- BBa2GePt6 [R-3m]: DFT-r2SCAN electrons per atom (filled shells, Ba 5p) 6.0, band centre from the Fermi level (filled shells, Ba 5p) -13.09 eV, electrons per atom (filled shells, Pt 5d) 9.1, band centre from the Fermi level (filled shells, Pt 5d) -3.21 eV, electrons per atom (filled shells, Ge 4s) 1.5, band centre from the Fermi level (filled shells, Ge 4s) -9.52 eV
- F5GaK2 [C2/m]: DFT-r2SCAN electrons per atom (filled shells, F 2p) 5.7, band centre from the valence band top (filled shells, F 2p) -1.09 eV